First-principles data

Task: estimate the DD-PBE0 on HSE06 geometries result for the Sn$_{Si}$–O$_{i}$ center in alpha-quartz O$_{2}$Si (P3$_{2}$21, trigonal) (charge +1, spin 1/2, about C1 symmetry, nucleus: O with 1 O at 1.32 Å and 1 Si at 1.74 Å, 1.32 Å from the atom with the most spin).
Answer: isotropic ¹⁷O hyperfine constant A$_{iso}$ -49.7 MHz, A$_{dip}$(¹⁷O) (A∥ = A$_{iso}$ + 2A_dip) -72.1 MHz, ¹⁷O nuclear quadrupole coupling e²Qq/h -13.7 MHz and net unpaired spin inside the atomic Voronoi polyhedron 0.381 electrons

Task: estimate the PBEsol on HSE06 geometries result for Cu on Ga's site in beta-Ga2O3 (C2/m) (charge +1, spin 3/2, on the Ga site with 6 O at a mean 2.00 Å, about Cs symmetry, nucleus: O with 2 Ga at 1.84 to 1.94 Å and 1 Cu at 1.95 Å, 1.95 Å from the atom with the most spin, mean of 2 alike) (remark: not a gapped ground state in this method).
Answer: isotropic ¹⁷O hyperfine constant A$_{iso}$ -18.4 MHz, A$_{dip}$(¹⁷O) (A∥ = A$_{iso}$ + 2A_dip) -9.18 MHz, ¹⁷O nuclear quadrupole coupling e²Qq/h 6.08 MHz and net unpaired spin inside the atomic Voronoi polyhedron 0.192 electrons

Task: estimate the DD-PBE0 on HSE06 geometries result for Sb$_{Zr}$ in monoclinic O$_{2}$Zr (P2$_{1}$/c, monoclinic) (charge 0, spin 1/2, about C1 symmetry, nucleus: O with 1 Sb at 2.04 Å and 2 Zr at 2.09 to 2.17 Å, 2.04 Å from the atom with the most spin) (remark: this charge is never the stable one).
Answer: isotropic ¹⁷O hyperfine constant A$_{iso}$ -65.0 MHz, A$_{dip}$(¹⁷O) (A∥ = A$_{iso}$ + 2A_dip) -14.6 MHz, ¹⁷O nuclear quadrupole coupling e²Qq/h -4.56 MHz and net unpaired spin inside the atomic Voronoi polyhedron 0.089 electrons

Q: What does r2SCAN on HSE06 geometries give for O on N's site next to a vacancy of Al in wurtzite AlN (P63mc) (charge -1, spin 1/2, about C1 symmetry, nucleus: O with 3 Al at 1.81 to 1.82 Å, part of the defect, 3.56 Å from the atom with the most spin) (remark: in a test radical the isotropic part was over 25% off the all-electron value)?
A: The isotropic ¹⁷O hyperfine constant A$_{iso}$ is 0.97 MHz and the A$_{dip}$(¹⁷O) (A∥ = A$_{iso}$ + 2A_dip) is -0.24 MHz.

Q: What does DD-PBE0 on HSE06 geometries give for the Vac$_{O}$–Vac$_{O}$ center in hafnon (HfO$_{4}$Si) (charge +1, spin 1/2, about C2v symmetry, nucleus: O with 1 Si at 1.63 Å and 2 Hf at 2.14 to 2.22 Å, 3.51 Å from the atom with the most spin, mean of 4 alike)?
A: The isotropic ¹⁷O hyperfine constant A$_{iso}$ is -4.17 MHz, the A$_{dip}$(¹⁷O) (A∥ = A$_{iso}$ + 2A_dip) is -1.64 MHz, the ¹⁷O nuclear quadrupole coupling e²Qq/h is -2.54 MHz and the net unpaired spin inside the atomic Voronoi polyhedron is 0.020 electrons.

Task: estimate the r2SCAN on HSE06 geometries result for C$_{Al}$ in sapphire (Al$_{2}$O$_{3}$) (charge +3, spin 1, about C1 symmetry, nucleus: O with 3 Al at 1.79 to 1.86 Å, 2.67 Å from the atom with the most spin) (remark: in a test radical the isotropic part was over 25% off the all-electron value).
Answer: isotropic ¹⁷O hyperfine constant A$_{iso}$ -7.63 MHz and A$_{dip}$(¹⁷O) (A∥ = A$_{iso}$ + 2A_dip) -5.79 MHz

Task: estimate the HSE06 hybrid DFT result for Cu$_{Ti}$ in rutile O$_{2}$Ti (P4$_{2}$/mnm, tetragonal) (charge -2, spin 1/2, about C2h symmetry, nucleus: O with 2 Ti at 1.82 to 1.91 Å and 1 Cu at 2.10 Å, 2.1 Å from the atom with the most spin, mean of 2 alike).
Answer: isotropic ¹⁷O hyperfine constant A$_{iso}$ -17.1 MHz, A$_{dip}$(¹⁷O) (A∥ = A$_{iso}$ + 2A_dip) -6.36 MHz, ¹⁷O nuclear quadrupole coupling e²Qq/h -1.61 MHz, asymmetry parameter η 0.84, net unpaired spin inside the atomic Voronoi polyhedron 0.033 electrons and atomic s spin population ρ$_{s}$ (PAW sphere) 0.002 electrons

Q: What does PBEsol on HSE06 geometries give for S on O's site in monoclinic HfO2 (P21/c) (charge +3, spin 1/2, on the O site with 3 Hf at a mean 2.08 Å, about C1 symmetry, nucleus: O with 3 Hf at 2.06 to 2.15 Å, 2.53 Å from the atom with the most spin) (remark: this charge is never the stable one)?
A: The isotropic ¹⁷O hyperfine constant A$_{iso}$ is -19.7 MHz, the A$_{dip}$(¹⁷O) (A∥ = A$_{iso}$ + 2A_dip) is -14.8 MHz, the ¹⁷O nuclear quadrupole coupling e²Qq/h is 1.25 MHz and the net unpaired spin inside the atomic Voronoi polyhedron is 0.097 electrons.

Task: estimate the DD-PBE0 on HSE06 geometries result for Mg$_{Hf}$ in monoclinic HfZrO$_{4}$ (hafnium zirconium oxide) (Pc, monoclinic) (polar orthorhombic phase, Hf and Zr in alternate (001) planes, charge -1, spin 1/2, about C1 symmetry, nucleus: O with 1 Hf at 1.99 Å, 1 Zr at 2.08 Å and 1 Mg at 2.16 Å, 2.67 Å from the atom with the most spin).
Answer: isotropic ¹⁷O hyperfine constant A$_{iso}$ -6.50 MHz, A$_{dip}$(¹⁷O) (A∥ = A$_{iso}$ + 2A_dip) -7.30 MHz, ¹⁷O nuclear quadrupole coupling e²Qq/h -0.88 MHz and net unpaired spin inside the atomic Voronoi polyhedron 0.041 electrons

Q: What does DD-PBE0 on HSE06 geometries give for As on Zn's site in wurtzite ZnO (P63mc) (charge +2, spin 1/2, about C3v symmetry, nucleus: O with 1 As at 1.79 Å and 3 Zn at 2.16 Å, 1.79 Å from the atom with the most spin) (remark: this charge is never the stable one)?
A: The isotropic ¹⁷O hyperfine constant A$_{iso}$ is -78.1 MHz, the A$_{dip}$(¹⁷O) (A∥ = A$_{iso}$ + 2A_dip) is -11.4 MHz, the ¹⁷O nuclear quadrupole coupling e²Qq/h is -6.27 MHz and the net unpaired spin inside the atomic Voronoi polyhedron is 0.065 electrons.

Q: What does DD-PBE0 on HSE06 geometries give for a vacancy of O in Si2N2O (Cmc21) (charge -1, spin 1/2, about C1 symmetry, nucleus: O with 2 Si at 1.63 Å, 3.64 Å from the atom with the most spin)?
A: The isotropic ¹⁷O hyperfine constant A$_{iso}$ is -9.54 MHz, the A$_{dip}$(¹⁷O) (A∥ = A$_{iso}$ + 2A_dip) is -3.61 MHz, the ¹⁷O nuclear quadrupole coupling e²Qq/h is -4.86 MHz and the net unpaired spin inside the atomic Voronoi polyhedron is 0.040 electrons.

Task: estimate the PBEsol on HSE06 geometries result for the W$_{In}$–Vac$_{Ga}$ center in monoclinic InGaZnO$_{4}$ (indium gallium zinc oxide) (P2/m, monoclinic) (Ga and Zn ordered in rows, charge +2, spin 1, on the In site with 6 O at a mean 2.19 Å, about C1 symmetry, nucleus: O with 2 Ga at 1.89 to 2.17 Å and 2 Zn at 1.98 to 1.99 Å, 4.27 Å from the atom with the most spin).
Answer: isotropic ¹⁷O hyperfine constant A$_{iso}$ -5.75 MHz, A$_{dip}$(¹⁷O) (A∥ = A$_{iso}$ + 2A_dip) -6.29 MHz and net unpaired spin inside the atomic Voronoi polyhedron 0.081 electrons